DFT results

crystal, symmetry, functional, hole DOS effective mass [m_0], N_V (300 K) [per cm³], energy spacing of the two uppermost valence bands [eV]
ordered SnSe₀.₅S₀.₅, "Pmc2₁, No. 26", r2SCAN+rVV10, 0.53, 9.7e+18, 0.28